Calculations on a Ga atom (bonded to 5 O; 3.98 Å from the defect) at an O vacancy holding two H (charge +2; as one H on metal and a hydroxyl; the missing O was bonded to 3 Zn; nearest metals Zn at 1.8 Å, Zn at 2.2 Å, Zn at 2.5 Å, Zn at 3.2 Å and In at 3.7 Å) in amorphous InGaZnO4 (cooled at 270 K/ps) with HSE06 on r2SCAN geometries (remark: such values missed their lab check; a learned potential made the glass) yield a ⁷¹Ga NMR quadrupolar coupling parameter C_Q of 14.2 MHz. With LAK on r2SCAN geometries, we obtain for a Ga atom (neighbours O at 1.82, 1.89, 1.90, 2.04 and 2.16 Å; nearest metal Ga at 3.03 Å; 2.69 Å from the defect) at interstitial H (charge +1; as a hydroxyl; nearest metals Ga at 2.4 Å, Ga at 2.5 Å, Ga at 2.7 Å, Ga at 3.1 Å and Ga at 3.3 Å) in amorphous Ga2O3 (remark: such values missed their lab check; a learned potential made the glass; includes a lasting rearrangement of the glass) a ⁷¹Ga NMR quadrupolar coupling parameter C_Q of 21.7 MHz and an EFG asymmetry parameter η of 0.31.